hybrid DFT (HSE06) gives In₃CuAl₃Ge₂ in P6̄2m, no. 189 a formation enthalpy of 0.07 eV/atom.
PET-OMat-S (machine-learned potential) predicts that Sc₃RhGa₃Si₂ in P6̄2m, no. 189 has a formation enthalpy of -0.76 eV/atom.
r²SCAN+SOC gives Ga₂AlB₂As₅ in R3m, no. 160 (remark: doubtful: it includes the strain energy of another functional's geometry) a formation enthalpy of -0.15 eV/atom.
PET-MAD-S 1.6 (machine-learned potential) gives ZrCu₃ in P6₃/mmc, no. 194 a formation enthalpy of -0.09 eV/atom.
r²SCAN+D4 predicts that SbAsTe₃ in C2/m, no. 12 (remark: doubtful: it includes the strain energy of another functional's geometry) has a formation enthalpy of -0.05 eV/atom.
DFT (r2SCAN) gives SrGaN in P4/nmm, no. 129 a formation enthalpy of -0.74 eV/atom.
DFT (PBEsol) predicts that Rb₂SnBr₅Cl in I4mm, no. 107 has a formation enthalpy of -1.39 eV/atom.
optB88-vdW predicts that CsRbAu₂O₂ in Immm, no. 71 has a formation enthalpy of -1.05 eV/atom.
DFT (PBEsol) predicts that Sc₈Ni₆InSn in P2/m, no. 10 has a formation enthalpy of -0.49 eV/atom.
DFT (PBEsol) gives PdAuAg₄ in C2/m, no. 12 a formation enthalpy of -0.07 eV/atom.
r²SCAN+SOC gives Ag₄Au₅Cu in P2/m, no. 10 (remark: doubtful: it includes the strain energy of another functional's geometry) a formation enthalpy of -0.06 eV/atom.
hybrid DFT (HSE06) gives Ti₃Ru₃Ni₂Al₂ in Amm2, no. 38 (remark: doubtful: it includes the strain energy of another functional's geometry) a formation enthalpy of -0.81 eV/atom.
PET-MAD-S 1.6 (machine-learned potential) gives SnAsTe₃ in R3m, no. 160 (remark: doubtful: it includes the strain energy of another functional's geometry) a formation enthalpy of -0.11 eV/atom.
r²SCAN+rVV10 predicts that Pb2Sn6Se7S in Cm has a formation enthalpy of -0.51 eV/atom.
hybrid DFT (HSE06) gives HgZnSTe in P4̄m2, no. 115 (remark: doubtful: it includes the strain energy of another functional's geometry) a formation enthalpy of -0.45 eV/atom.
DFT (PBEsol) predicts that Ge₁₀Sn₃SiC₂ in Cm, no. 8 has a formation enthalpy of 0.34 eV/atom.
rVV10 predicts that SrAsP₂ in P1̄, no. 2 (remark: doubtful: it includes the strain energy of another functional's geometry) has a formation enthalpy of -0.63 eV/atom.
DFT (r2SCAN) predicts that LaTi2Ga4 in I4/mmm has a formation enthalpy of -0.54 eV/atom.
DFT (PBEsol) gives YTaSe₄ in C2/c, no. 15 a formation enthalpy of -1.11 eV/atom.
BEEF-vdW gives LuZrCoNiAl in Pmm2, no. 25 (remark: doubtful: it includes the strain energy of another functional's geometry) a formation enthalpy of -0.47 eV/atom.
AM05 gives Ca₅Mg in P6̄m2, no. 187 (remark: doubtful: it includes the strain energy of another functional's geometry) a formation enthalpy of 0.04 eV/atom.
SevenNet-0 (machine-learned potential) predicts that CaAu₅Ge₂ in Immm, no. 71 has a formation enthalpy of -0.32 eV/atom.
DFT (PBEsol) predicts that Ti₃CN₂ in P4/nmm, no. 129 has a formation enthalpy of -1.61 eV/atom.
r²SCAN+SOC gives Pd8Cu2In in C2/m (remark: doubtful: it includes the strain energy of another functional's geometry) a formation enthalpy of -0.23 eV/atom.